Simulation summary

unmodified RuO2 (110) surface, ordered monolayer of the carboxylic acid C19H38O2 (R-COOH → RCOO* + H*, R = octadecyl, H* on a surface anion), grafting density 2.55 molecules/nm², 1 per simulation cell
functional: BEEF-vdW on rev-vdW-DF2 geometries
remark: not checked against measurements; r2SCAN+rVV10's magnetism here may be an artefact
work function of the uncoated surface: 5.78 eV

unmodified copper (110), ordered monolayer of the phosphonic acid C12H27O3P (R-PO(OH)2 → RPO3H* + ½ H2, R = dodecyl), grafting density 3.19 molecules/nm², 2 per simulation cell
functional: optB88-vdW on rev-vdW-DF2 geometries
remark: not checked against measurements; noisy by about 0.05 eV
work function of the uncoated surface: 4.78 eV

bare Pd(111), ordered monolayer of the thiol C12H26S (R-SH → RS* + ½ H2, R = dodecyl), 4.36 molecules per nm², 2 per cell
functional: optB88-vdW on rev-vdW-DF2 geometries
remark: not checked against measurements; r2SCAN+rVV10's magnetism here may be an artefact; noisy by about 0.05 eV
work function of the uncoated surface: 5.58 eV

clean θ-TaN(0001) (Ta-terminated), ordered monolayer of the thiol C18H38S (R-SH → RS* + ½ H2, R = octadecyl), grafting density 5.38 molecules/nm², 2 per simulation cell
functional: BEEF-vdW on rev-vdW-DF2 geometries
remark: not checked against measurements
work function of the uncoated surface: 5.25 eV